compound	symmetry	case	theory	remark	formation enthalpy [eV]
Au3VSe4 (gold vanadium selenide)	#215	neutral Au vacancy, 32-atom host supercell, chemical potentials taken from the elemental phases	r²SCAN+SOC	doubtful: it includes the strain energy of another functional's geometry	-0.2